Calculated properties

Compound & Symmetry & Case & Method & Remark & A(¹³C) principal value (smallest in magnitude) [MHz] & ¹³C hyperfine tensor eigenvalue with the second-largest absolute value [MHz] & Largest-magnitude principal component of the carbon-13 HFC tensor [MHz] & Core spin-polarisation contribution to the ¹³C Fermi contact term [MHz] \\
\hline
monoclinic zirconium(IV) oxide & P21/c, monoclinic & C_O–Sr_Zr complex, charge -1, spin 1/2, on the O site with 3 Zr at a mean 2.09 Å, about C1 symmetry, nucleus: C with 1 O at 1.44 Å and 2 Zr at 2.16 to 2.27 Å, part of the defect and with the most spin & HSE06 & - & 6.44 & 14.1 & 195 & -70.6 \\
4H-carborundum & P63mc, hexagonal & defect pair of an aluminum atom occupying a silicon lattice site and a vanadium atom occupying a silicon lattice site, 4H polytype, charge -1, spin 1/2, on the hexagonal site of Si and the quasi-cubic site of Si, about Cs symmetry, nucleus: C with 3 Si at 1.87 Å and 1 V at 1.97 Å, 1.97 Å from the atom with the most spin, mean of 2 alike & HSE06 & - & -15.9 & -18.1 & -19.4 & 3.32 \\
C & Fd-3m & B on C's site next to O on C's site, charge -2, spin 1/2, about C1 symmetry, nucleus: C with 3 C at 1.45 to 1.47 Å, 2.95 Å from the atom with the most spin & HSE06 & - & 34.8 & 34.9 & 76.4 & -15.5 \\
aluminium nitride & - & C_N–O_N complex, charge -1, spin 1/2, about Cs symmetry, nucleus: C with 4 Al at 1.89 to 1.90 Å, part of the defect, 3.57 Å from the atom with the most spin & HSE06 & this charge is never the stable one; rough, as it's sensitive to the k-mesh & 5.01 & 5.11 & 6.72 & -0.09 \\